When gaseous GaHI⁻ (singlet, anion of: hydridoiodogallium) is calculated with ωB97X-D3(BJ), the ZPE is 0.132 eV.

We ran HSE06 on r²SCAN geometries on a Zn atom (bonded to 4 O at 1.92 to 2.02 Å) in a-Ga-Zn-O (cation ratio Ga:Zn = 1:5) (undefected host, quenched structure no. 2) (remark: such values missed their lab check; a learned potential made the glass) and found that its nuclear quadrupole coupling constant C_Q of ⁶⁷Zn is 14.9 MHz.

When EtNH2 adsorbed on Si(100)-(2×1), with one Cl on each dimer atom (molecularly adsorbed at 0.85 per nm²) is calculated with RPBE-D3//r²SCAN+rVV10 (remark: not checked against measurements), the adsorption energy, defined as E(adsorbate/surface) − E(surface) − E(free adsorbate) is -0.24 eV.

When a single gas-phase pair of neutral H and La atoms (Φ = V/V<sub>C</sub>, with V<sub>C</sub> the bare-nucleus Coulomb repulsion, lowest electronic state found) is calculated with scalar-relativistic r²SCAN (remark: not checked against measurements; r2SCAN's free La atom has a configuration that isn't the lowest in CCSD(T)), the screening function φ(1.6 Å) is -0.00318.

We ran B2GP-PLYP-D3(BJ)//ωB97X-D3(BJ) on the gas-phase dissociative ionization e⁻ + AlH3(NEtMe2) → AlH3⁺ + NEtMe2 + 2 e⁻ (remark: not checked against measurements) and found that its 0 K thermochemical threshold energy is 11.67 eV.

We ran LAK on r²SCAN geometries on a Ga atom (bonded to 4 O; 3.25 Å from the defect) at an O vacancy (charge +2; the missing O was bonded to 3 Ga and 1 Zn; nearest metals Ga at 2.1 Å, Ga at 2.3 Å, Ga at 2.8 Å, Zn at 2.9 Å and Ga at 3.1 Å) in a-Ga-Zn-O (cation ratio Ga:Zn = 5:1) (remark: such values missed their lab check; a learned potential made the glass; includes a lasting rearrangement of the glass; the sign means little, as η is near 1) and found that its ⁷¹Ga C_Q is -22.3 MHz.

We ran r²SCAN+rVV10//rev-vdW-DF2 on the reaction MoCl5* → MoCl4* + Cl* on Mo(110) precovered with 10.7 O per nm² (1.12 nm² cell) (remark: the same calculation in rev-vdW-DF2 missed its lab check on clean surfaces' barriers; the layer has a lower arrangement that the search missed; the layer rearranges into a higher form than its reference, and a lower one may exist; the clean surface's value is doubtful; further bonds break past the saddle) and found that its change in apparent activation energy relative to the clean surface, both measured from the gas phase is 4.31 eV.

We ran HSE06 on r²SCAN geometries on an In atom (neighbours O at 2.11, 2.14, 2.17, 2.23, 2.24 and 2.33 Å; nearest metal Ga at 3.21 Å; 4.48 Å from the defect) at an O vacancy (charge +1; the missing O was bonded to 3 In and 1 Ga; nearest metals In at 1.9 Å, Ga at 2.2 Å, In at 2.7 Å, In at 3.4 Å and In at 3.6 Å) in amorphous mixed oxide of indium, gallium and zinc in the atomic proportions 2:1:1 (remark: a learned potential made the glass; this form is never the stable one in HSE06) and found that its s-orbital spin population in the atom's PAW sphere is 0.001 electrons, its α minus β p-electron population in the atom's PAW sphere is 0.001 electrons and its d-orbital spin population in the atom's PAW sphere is 0.001 electrons.

We ran DFT (LDA) on a bilayer of MoSSe (Se-Mo-S from the bottom) on WSe2 sliding from AbA BcB to AbA CaC stacking (registry given bottom first, anions in caps, strained to a shared lattice constant a) (remark: not checked against measurements; the LDA lacks long-range dispersion) and found that its interlayer binding energy (in AbA BcB stacking) is 12.51 meV/Å².

We ran ωB97X-D3(BJ) on gaseous PbOF2 (name: difluorooxolead) and found that its ZPE is 0.141 eV.

We ran DFT (r2SCAN) on an O atom (bonded to 3 In and 1 Zn at 2.10 to 2.33 Å) in a-InGaZnO<sub>4</sub> at a low density of 5.24 g/cm³ (undefected host, quenched structure no. 3) (remark: such values missed their lab check; a learned potential made the glass) and found that its ¹⁷O quadrupole coupling constant (C_Q) is 4.07 MHz and its quadrupolar asymmetry parameter η<sub>Q</sub> is 0.19.

We ran optB88-vdW//rev-vdW-DF2 on CH<sub>3</sub>NHCH(ads) → CH<sub>3</sub>NHC(ads) + H(ads) on the Ir(111) surface (remark: not checked against measurements) and found that its reaction energy for separately adsorbed reactants and products is -0.22 eV.

We ran rev-vdW-DF2 on subsurface interstitial N under the Pt(111) surface (the most weakly bound atom of an adsorbed layer of 4.2 N atoms/nm² (2 per cell), with the others left on the surface, most stable site 2.15 to 4.3 Å deep) and found that its Δr<sub>max</sub> of the host atoms (due to all N in the cell) is 0.28 Å and its host-lattice strain energy per cell due to all N atoms is 1.40 eV.

We ran r²SCAN+rVV10 on the reaction Si-N + NH3 → Si-NH2 + H-N of one molecule with one Si-N bond in Si<sub>3</sub>N<sub>4</sub> in the amorphous state (a single typical 1.84 Å bond between the attacked Si (bound to 4 N) and the leaving N (bound to 3 Si, angles to the bond 102° and 118°)) (remark: not checked against measurements; a learned potential made the glass; other bonds change too; the molecule is no longer intact at the start) and found that its ΔE(free molecule + empty glass → pre-reaction complex) is 1.81 eV.

We ran r²SCAN-D4//PBE0-D3(BJ) on the gas-phase reaction Al(C2H5)2(acac) → Al(CH3C(O)CHC(CH2)O)(C2H5) + C2H6 (acac: acetylacetonate) (remark: the same calculation in ωB97M-V missed its lab check on main-group barriers) and found that its ΔH‡ at 298 K for one step is 206.0 kJ/mol.

When the F-43m InP host with carbon incorporated at 3.7% of the phosphorus lattice positions (7.3×10²⁰ cm⁻³) (without spin-orbit coupling, r2SCAN+rVV10 cell size and shape kept as before doping, periodically spaced neutral dopants) is calculated with TASK on r²SCAN geometries (remark: not checked against measurements), the VBM position above E<sub>F</sub> in the charged, jellium-compensated undoped cell with the same hole count is 0.204 eV.

When the reaction Ru(CH2CHCHCH2)(CO)3(g) + 11/2 O2(g) → Ru(s) + 7 CO2(g) + 3 H2(g) is calculated with RPBE//rev-vdW-DF2 (remark: this method missed its lab check, putting depositions too far uphill), the electronic energy of reaction is -22.62 eV, the reaction free energy ΔG(T = 200 °C, p<sub>i</sub> = 1 bar for each gas) is -24.63 eV, the reaction free energy ΔG(T = 300 °C, p<sub>i</sub> = 1 bar for each gas) is -24.97 eV and the reaction free energy ΔG(T = 400 °C, p<sub>i</sub> = 1 bar for each gas) is -25.33 eV.

We ran HSE06 + Boltzmann transport with a constant mean free path on L12-ordered CuAu<sub>3</sub> (r2SCAN lattice parameters and atomic positions) (remark: not checked against measurements) and found that its orbital MR (B ⊥ I, Bλ = 100 T nm, three-axis average) is 2.9 %, its orbital MR (B ⊥ I, Bλ = 1000 T nm, three-axis average) is 55 %, its ordinary (orbital) longitudinal magnetoresistance averaged over three axes at a field–mean-free-path product of 100 T nm is 0.59 % and its ordinary (orbital) longitudinal magnetoresistance averaged over three axes at a field–mean-free-path product of 1000 T nm is 12 %.

When the reaction O-Ta(NMe2)4* + H → O-Ta(NMe2)3* + HNMe2 (ligand's removal by a hydrogen atom; following O-H* + Ta(NMe2)5 → O-Ta(NMe2)4* + HNMe2; the grafted Ta is bonded to one O of the surface) on OH-terminated α-cristobalite SiO<sub>2</sub>(101), 4.9 single SiOH/nm² (surface cell area 1.63 nm²) is calculated with r²SCAN+rVV10 (remark: not checked against measurements; other bonds change too), the reaction energy with both reactants and products at infinite separation is -0.91 eV, the reaction energy from separated reactants to adsorbed products, before desorption is -1.78 eV and the E<sub>des</sub> of the gaseous product is 0.87 eV.

We ran RPBE on Ni_Al-V_Al pair in orthorhombic Al<sub>3</sub>Ni (No. 62) (remark: the same calculation in r2SCAN missed its lab check on diffusion in compounds; its lowest form is Ni vacancy plus 2 × Ni on Al's site; a lower path may exist) and found that its activated-state energy for defect transport in the b direction, measured from the unreconstructed structure is 0.87 eV, its E<sub>m</sub> along c is 1.08 eV, its activation enthalpy for diffusion parallel to c, ΔH<sub>f</sub> + ΔH<sub>m</sub>, at stoichiometry and 300 °C is 3.20 eV, its E<sub>m</sub> (∥ c) from the lowest metastable minimum on the path is 0.74 eV and its E<sub>TS</sub> for migration along [001], with the unreconstructed defect as the energy zero is 0.93 eV.

When the reaction CHCHO* → HCO* + CH* on W(110) is calculated with rev-vdW-DF2, the C–C distance at the transition state (breaking bond) is 1.95 Å, the ν<sub>imag</sub> of the transition state (magnitude, slab frozen) is 400 cm^-1, the q<sub>Bader</sub>(ads) at the TS is -1.69 e and the E<sub>ZPE</sub>(TS) − E<sub>ZPE</sub>(IS) is -0.05 eV.

When a Zn atom (bonded to 4 O; 3.05 Å from the defect) at interstitial H (charge +1; as a hydroxyl; nearest metals Zn at 2.5 Å, Zn at 2.6 Å, In at 2.8 Å, Zn at 2.9 Å and Zn at 3.0 Å) in amorphous mixed oxide of indium, gallium and zinc in the atomic proportions 2:1:2 is calculated with DFT (r2SCAN) (remark: such values missed their lab check; a learned potential made the glass), the nuclear quadrupole coupling constant C_Q of ⁶⁷Zn is 18.2 MHz and the quadrupolar asymmetry parameter η<sub>Q</sub> is 0.38.

We ran LAK on r²SCAN geometries on the Ia-3 phase of In<sub>2</sub>O<sub>3</sub> with antimony incorporated at 3.12% of its indium sites (9.5×10²⁰ dopants per cm³) (dopants: neutral and periodic, site neighbors: 6 O, lattice: undoped r2SCAN, site symmetry: -3, SOC: off) (remark: the same calculation in HSE06 missed its lab check; another form is close in energy, and other methods may prefer it; the Fermi level is uncertain) and found that its Fermi energy E<sub>F</sub> above the valence-band maximum (VBM) is 3.416 eV and its increase in the optical absorption threshold energy is 1.528 eV.

When the aqueous cleavage of the Si-O bond of Si(C3H7)(OH)2-OSiH3 (a cluster model of a low-k film or a silane's monolayer) by HF (explicit solvation by 3 further H2O, 1 mol dm⁻³ etchant, by an associative mechanism) is calculated with ωB97M-V/SMD//B3LYP-D4 (remark: this method missed its lab check), the relative Gibbs energy of the pre-reactive complex (25 °C, separated reactants as zero) is 20.1 kJ/mol, the G(TS1) − G(separated reactants) for Si–F bond formation with H transfer at 25 °C is 64.6 kJ/mol, the ΔG of the first intermediate (adduct) vs. separated reactants at 25 °C is 58.7 kJ/mol, the G(INT2, adduct) − G(separated reactants) at 25 °C is 45.3 kJ/mol and the Gibbs free energy of the product complex relative to the separated reactants at 25 °C is 10.8 kJ/mol.